Calculations on Ba6Ti4O13(O2) (P4/nmm) with r²SCAN+rVV10 yield a surface energy of the most stable facet and termination of 0.56 J m⁻².

Calculations on the tetragonal Pt₅LuSi (112) surface (P4/mmm) with r2SCAN yield an electron work function of 4.96 eV.